Calculated properties

methylated amorphous SiO2 with 2.8 Si-CH3/nm² and 1.4 OH/nm² (model of SiOCH), reaction C-H* + RuO4 → C-(RuO4·H)* at a full inhibitor layer of butylphosphonic acid (bound by BuPO3H2 + OH* → PC4H10O3* + H2O; 0.7 per nm²), supercell area of 1.45 nm² by optB88-vdW//r²SCAN+rVV10 (remark: not checked against measurements; one patch of a glass that a learned potential made; the slab may have a lower form) → transition-state energy (relative to the separated reactants) 0.79 eV, activation barrier (from the adsorbed state) 1.27 eV, shift of the transition-state energy by the inhibitor (inhibited less uninhibited surface, each at its best site) 0.11 eV, reaction energy (from the separated reactants to the adsorbed products) -0.81 eV
amorphous Si3N4 with 4.3×10¹⁴ cm⁻² NH2 and 4.3×10¹⁴ cm⁻² NH, reaction Mo(CO)6 → Mo(CO)5* + CO at a full inhibitor layer of hexafluoroacetylacetone (enol) (bound by Hhfac + NH2* → C5HO2F6* + NH3; 1.7 per nm²), supercell area of 1.16 nm² by rev-vdW-DF2//r²SCAN+rVV10 (remark: not checked against measurements; its edge-sharing tetrahedra may be unusually reactive; one patch of a glass that a learned potential made; the slab has a lower form) → transition-state energy (relative to the separated reactants) 1.85 eV, activation barrier (from the adsorbed state) 2.21 eV, shift of the transition-state energy by the inhibitor (inhibited less uninhibited surface, each at its best site) 1.18 eV, reaction energy (from the separated reactants to the adsorbed products) 1.72 eV, reaction energy (from the separated reactants to the separated products) 1.34 eV